First-principles data

Ga3Al3As4Sb2 [P3m1], neutral As-on-Sb antisite (next to 3 Al and 1 Ga), 48-atom cell, from the pure elements | MACE-MPA-0 (machine-learned potential) | formation enthalpy: -0.70 eV
Ga4NP2Sb [P3m1, trigonal] | DFT-r2SCAN | average volume per atom: 19.9 Å³/atom
Pd5Au2Al [I4/mmm, tetragonal], neutral V(Pd) (next to 4 Al and 8 Pd), 32-atom cell, from the pure elements | vdW-DF (remark: doubtful: it includes the strain energy of another functional's geometry) | formation enthalpy: 0.14 eV
RhPt3Al4 [R3, rhombohedral], Ir(Pt), 1 in 12 | optB88-vdW | electronic density of states near the Fermi level (within about 0.4 eV): 0.419 states/eV per atom